Calculated properties

| Crystal | Space group | Case | Theory | Remark | Result | measured |
|---|---|---|---|---|---|---|
| rhombohedral NbKO3 | R3m | (11-20) in-plane biaxial strain of +2% | DFT (r2SCAN) | - | static dielectric constant κ 25.5 | unstrained NbKO3 (Amm2): static permittivity = 1000 (component relevant to r42) |
| CdCa2TeO6 | Fm-3m | - | DFT (r2SCAN) | doubtful | hole effective mass (harmonic mean over directions) 1.288 m0 | - |
| InSbS3 | C2/m | (100) in-plane biaxial strain of +0.5% | DD-RSH-CAM | - | calculated energy band gap 1.80 eV | - |
| Hf8CN | Fm-3m | on the lattice of Ti8CN | DFT (PBEsol) | - | lowest Γ-point phonon frequency excluding acoustic modes (imaginary reported as negative) -31.99 cm-1 | - |
| AlIn2BSb4 | Amm2 | - | DFT (r2SCAN) | - | theoretical density 5.381 g/cc; mean nearest-neighbor separation 2.539 Å; lattice parameter along the a axis 4.314 Å; lattice parameter b 8.649 Å; lattice constant c 12.48 Å; mean distance between the Sb site and its first-shell neighbors 2.558 Å | - |
| NiCaOS | Cmc21 | - | r²SCAN+rVV10 | - | volume 15.4 A^3/atom | - |
| GaInTi6 | P-6m2 | same cell size and shape as Ti6InBi | hybrid DFT (HSE06) | without LO-TO splitting | highest-frequency Γ mode without LO–TO splitting 275 cm-1 | - |
| PtK2P2 | Cmcm | - | AM05 | - | volume 26.4 A^3/atom | - |
| ZnWO4 | P2/c | +2% uniaxial strain along [010] | hybrid DFT (HSE06) | - | calculated direct band gap 4.546 eV; energy relative to the unstrained structure 1.585 meV per atom; uniaxial stress (+ tensile, − compressive) 2.202 GPa | - |
| AgCdTa | P4/nmm | - | DFT (PBEsol) | doubtful: the cell is unstable against strain in DFT | elastic modulus C11 238.0 GPa; elastic modulus C12 73.40 GPa; elastic modulus C13 107.0 GPa; elastic modulus C33 160.5 GPa; elastic modulus C44 50.05 GPa | - |
| InSiCN | P3m1 | - | PBEsol+D3 | doubtful: it includes the strain energy of another functional's geometry | formation energy -0.20 eV atom⁻¹ | - |
| Al3Ta2 | Fdd2 | - | DFT (r2SCAN) | - | λ 0.959; conduction-electron mean free path at 300 K 2.015 nm | - |